Q: What does r²SCAN+rVV10 give for a surface Hf atom (bonded to 6 O; 0.8 Å below the adsorbate-free surface's top heavy atom) beside intact adsorbed AlMe2Cl on bare monoclinic HfO2(001) (coverage 0.95 per nm²) (remark: the surface is metastable, as it has a lower form; a bond of the surface opens)?
A: The min. Hf-O bond distance is 2.03 Å and the Hf-O bond length (max) is 2.25 Å.